Calculated properties

With r²SCAN, we obtain for AgH2PO4 (#43) an average electron effective mass of 0.49 m_e.
Calculations on PbS2O8 (#12) with rev-vdW-DF2 yield an average electron effective mass of 1.39 m_e.